Simulation summary

crystal	symmetry	theory	calculated VBM–CBM gap [eV]
SrMgAu2Sn2	P-3m1	HSEsol+SOC	0.0